Q: What does r2SCAN with HSE06 band edges give for Cr3Mo on amorphous ZrO2 (remark: a learned potential made the glass; doubtful)?
A: The hole injection barrier is 3.827 eV.

Task: estimate the r2SCAN with hybrid band edges result for amorphous Sr0.8Ge0.2O1.2 on 4H-SiC (remark: a learned potential made the glass).
Answer: valence band offset Ev(4H-SiC) − Ev(Sr₀.₈Ge₀.₂O₁.₂) 1.764 eV

Task: estimate the r2SCAN with hybrid band edges result for the GaN/amorphous Si₀.₇Mg₀.₃O₁.₇ interface (remark: a learned potential made the glass).
Answer: valence band offset Ev(GaN) − Ev(Si₀.₇Mg₀.₃O₁.₇) 1.561 eV

Q: What does r2SCAN with HSE06 band edges give for crystalline TaTiN2 on amorphous HfSiO4 with 4.5 O/nm² between them (remark: a learned potential made the glass; doubtful)?
A: The hole injection barrier is 3.665 eV.

Task: estimate the r2SCAN with hybrid band edges result for the GaN/amorphous Sc₀.₇Sr₀.₃O₁.₃₅ interface (remark: a learned potential made the glass).
Answer: valence band offset Ev(GaN) − Ev(Sc₀.₇Sr₀.₃O₁.₃₅) 0.809 eV

Q: What does r2SCAN with HSE06 band edges give for a film of Pt₃Sn on amorphous SiO₂ (remark: a learned potential made the glass; doubtful)?
A: The hole injection barrier is 4.517 eV.

Q: What does r2SCAN with HSE06 band edges give for a film of CuZr on amorphous HfO₂ (remark: a learned potential made the glass; doubtful)?
A: The hole injection barrier is 4.306 eV.

Task: estimate the r2SCAN with HSE06 band edges result for crystalline ReTa on amorphous ZrO2 with 7 O/nm² between them (remark: a learned potential made the glass; doubtful).
Answer: hole injection barrier 3.846 eV

Task: estimate the r2SCAN with hybrid band edges result for the 4H-SiC/amorphous AlLuO₃ interface (remark: a learned potential made the glass).
Answer: valence band offset Ev(4H-SiC) − Ev(AlLuO₃) 2.489 eV

Task: estimate the r2SCAN with HSE06 band edges result for a film of crystalline VAlC₂ on amorphous HfO₂ (remark: a learned potential made the glass; doubtful).
Answer: hole injection barrier 4.466 eV

Task: estimate the r2SCAN with HSE06 band edges result for a film of crystalline WN on amorphous HfO₂ (remark: a learned potential made the glass; doubtful).
Answer: hole injection barrier 4.102 eV

Q: What does r2SCAN with HSE06 band edges give for a film of largely disordered Ba₃Nb on amorphous Al₂O₃, with 4.5 interfacial O atoms per nm² (remark: a learned potential made the glass; doubtful)?
A: The hole injection barrier is 5.422 eV.

Task: estimate the r2SCAN with HSE06 band edges result for a film of Nb₃Au on amorphous HfSiO₄ (remark: a learned potential made the glass; doubtful).
Answer: hole injection barrier 4.535 eV

Task: estimate the r2SCAN with HSE06 band edges result for a film of crystalline Nb₃ZrN₄ on amorphous Al₂O₃, with 4.5 interfacial O atoms per nm² (remark: a learned potential made the glass; doubtful).
Answer: hole injection barrier 3.493 eV

Task: estimate the r2SCAN with HSE06 band edges result for a film of crystalline AgTi on amorphous HfO₂ (remark: a learned potential made the glass; doubtful).
Answer: hole injection barrier 4.279 eV

Task: estimate the r2SCAN with hybrid band edges result for amorphous Ta0.9Lu0.1O2.4 on GaN (remark: a learned potential made the glass).
Answer: valence band offset Ev(GaN) − Ev(Ta₀.₉Lu₀.₁O₂.₄) 1.368 eV

Q: What does r2SCAN with HSE06 band edges give for a film of ZnZr on amorphous HfO₂ (remark: a learned potential made the glass; doubtful)?
A: The hole injection barrier is 4.248 eV.

Task: estimate the r2SCAN with hybrid band edges result for the GaN/amorphous Ta₀.₆P₀.₄O₂.₅ interface (remark: a learned potential made the glass).
Answer: valence band offset Ev(GaN) − Ev(Ta₀.₆P₀.₄O₂.₅) 1.275 eV

Task: estimate the r2SCAN with HSE06 band edges result for a film of crystalline MoTa on amorphous HfO₂, with 2 interfacial O atoms per nm² (remark: a learned potential made the glass; doubtful).
Answer: hole injection barrier 3.875 eV

Q: What does r2SCAN with HSE06 band edges give for a film of crystalline IrNi on amorphous HfSiO₄ (remark: a learned potential made the glass; doubtful)?
A: The hole injection barrier is 3.668 eV.

Task: estimate the r2SCAN with HSE06 band edges result for a film of crystalline Nb₃MoC₄ on amorphous ZrO₂, with 7 interfacial O atoms per nm² (remark: a learned potential made the glass; doubtful).
Answer: hole injection barrier 3.561 eV

Task: estimate the r2SCAN with HSE06 band edges result for a film of crystalline Mo₃Pt on amorphous HfO₂, with 4.5 interfacial O atoms per nm² (remark: a learned potential made the glass; doubtful).
Answer: hole injection barrier 3.365 eV

Task: estimate the r2SCAN with HSE06 band edges result for crystalline Nb3TiN4 on amorphous Al2O3 (remark: a learned potential made the glass; doubtful).
Answer: hole injection barrier 4.979 eV

Task: estimate the r2SCAN with HSE06 band edges result for a film of GaTi on amorphous SiO₂ (remark: a learned potential made the glass; doubtful).
Answer: hole injection barrier 5.041 eV

Task: estimate the r2SCAN with HSE06 band edges result for crystalline NbYN2 on amorphous Al2O3 with 2 O/nm² between them (remark: a learned potential made the glass; doubtful).
Answer: hole injection barrier 4.553 eV

Q: What does r2SCAN with HSE06 band edges give for a film of Sb₃Ta on amorphous Al₂O₃ (remark: a learned potential made the glass; doubtful)?
A: The hole injection barrier is 3.653 eV.

Task: estimate the r2SCAN with HSE06 band edges result for a film of largely disordered Al₃Ru on amorphous HfO₂, with 2 interfacial O atoms per nm² (remark: a learned potential made the glass; doubtful).
Answer: hole injection barrier 4.471 eV

Task: estimate the r2SCAN with HSE06 band edges result for a film of crystalline Ta₃ZrC₄ on amorphous ZrO₂, with 2 interfacial O atoms per nm² (remark: a learned potential made the glass; doubtful).
Answer: hole injection barrier 3.358 eV

Task: estimate the r2SCAN with HSE06 band edges result for crystalline TiC on amorphous HfSiO4 with 7 O/nm² between them (remark: a learned potential made the glass; doubtful).
Answer: hole injection barrier 4.559 eV

Q: What does r2SCAN with HSE06 band edges give for crystalline Hf3AlN4 on amorphous Al2O3 with 4.5 O/nm² between them (remark: a learned potential made the glass; doubtful)?
A: The hole injection barrier is 4.541 eV.

Task: estimate the r2SCAN with hybrid band edges result for the 4H-SiC/amorphous Ga₀.₉Hf₀.₁O₁.₅₅ interface (remark: a learned potential made the glass).
Answer: valence band offset Ev(4H-SiC) − Ev(Ga₀.₉Hf₀.₁O₁.₅₅) 2.656 eV

Q: What does r2SCAN with HSE06 band edges give for crystalline Ti3VC4 on amorphous Al2O3 with 4.5 O/nm² between them (remark: a learned potential made the glass; doubtful)?
A: The hole injection barrier is 4.368 eV.